According to PBE, the Ru3 Ta1(111) surface (Pm3̄m, No. 221) (6.7 Å thick film) has a vacuum work function of 4.88 eV.